DFT results

CuMgBeAlS4 (space group Pc) / r2SCAN / modulus of elasticity in shear: 36 GPa / elastic modulus (E): 93 GPa
Sr21Zn41Si3P40 (space group P3) / LAK / formation enthalpy: -0.81 eV atom⁻¹
NiCu6Ge (space group P4/mmm), (113) surface, no spin / r2SCAN / vacuum work function: 4.71 eV
ThPo2 (space group Pnma) / r2SCAN / cell volume per atom: 39.3 Å3/atom
InAl2Cl7 (space group C2) / r2SCAN / crystallographic density Dx: 2.26 g/cm3 / decomposition energy (negative if stable): 18 meV atom⁻¹ / cohesive energy per atom: 3.51 eV atom⁻¹
Ti15SiO32 (space group I-4m2) / r2SCAN+U / formation enthalpy: -3.27 eV atom⁻¹
CsNi30Be16As2 (space group P4/mmm) / r2SCAN (remark: the magnetic order is undecided) / site magnetic moment (max.): 0.86 μB / saturation magnetization: 0.05 T / absolute spin polarisation at the Fermi level: 18 % / lowest energy among non-FM spin configurations, referenced to FM: -1 meV per magnetic atom
CuMg8Zn6AlTe16 (space group I-42m) / HSE06 / calculated Eg: 2.17 eV
Cs2KHgInTeS3 (space group P21/c), (101) surface / r2SCAN / γ_surf: 0.16 J/m^2
ZnBeAlPN4 (space group Pna21), (210) surface / r2SCAN / γ_surf: 1.75 J/m^2
CuZn2AlTe4 (space group I-42m) / HSE06 / calculated Eg: 2.26 eV
Ti2Fe4AlSb (space group P4/mmm) / r2SCAN / cell volume per atom: 12.6 Å3/atom
Ti3H (space group P-3m1) / r2SCAN / cell volume per atom: 13.4 Å3/atom
InGaAs2(110) slab (space group Pmc21) / r2SCAN+rVV10 / γ_surf: 0.64 J/m^2
TaMo2C3 (space group P63/mmc) / r2SCAN / crystallographic density Dx: 10.70 g/cm3 / decomposition energy (negative if stable): 45 meV atom⁻¹ / cohesive energy per atom: 7.30 eV atom⁻¹ / DOS(EF): 0.30 per eV per atom
ScWN3 (space group C2/c) / MS2 / cell volume per atom: 13.9 Å3/atom